{"compound": "Na2Sn3GeAs4", "space_group": "R3m", "method": "r2SCAN+rVV10", "magnetic moment per atom [Bohr magnetons per atom]": 0.00}
{"compound": "La3IrO6", "space_group": "R-3c", "method": "DFT-HSE06", "magnetic moment per atom [Bohr magnetons per atom]": 0.00}
{"compound": "Hf5Tl2B8", "space_group": "P-6m2", "method": "DFT-PBEsol", "magnetic moment per atom [Bohr magnetons per atom]": 0.00}
{"compound": "fluorite CdF2", "method": "DFT-r2SCAN", "magnetic moment per atom [Bohr magnetons per atom]": 0.00}
{"compound": "BaCaLuHO3", "space_group": "Pnma", "method": "DFT-r2SCAN", "magnetic moment per atom [Bohr magnetons per atom]": 0.00}
{"compound": "Zr2Te", "space_group": "P4/nmm", "method": "DFT-PBEsol", "magnetic moment per atom [Bohr magnetons per atom]": 0.00}
{"compound": "LaOCl", "space_group": "R-3m", "method": "DFT-r2SCAN", "magnetic moment per atom [Bohr magnetons per atom]": 0.00}
{"compound": "AgBS2", "space_group": "I-42d", "method": "DFT-r2SCAN", "magnetic moment per atom [Bohr magnetons per atom]": 0.00}
{"compound": "Cu12Al13SiO27F", "space_group": "Pm", "method": "r2SCAN+U+rVV10", "magnetic moment per atom [Bohr magnetons per atom]": 0.00}
{"compound": "NbGa2Al", "space_group": "I-4m2", "method": "DFT-r2SCAN", "magnetic moment per atom [Bohr magnetons per atom]": 0.00}
{"compound": "CsBa3Ni8Ge2As6", "space_group": "P4/mmm", "method": "DFT-r2SCAN", "magnetic moment per atom [Bohr magnetons per atom]": 0.00}
{"compound": "Ba3PO2N2H", "space_group": "P2_1/c", "method": "DFT-r2SCAN", "magnetic moment per atom [Bohr magnetons per atom]": 0.00}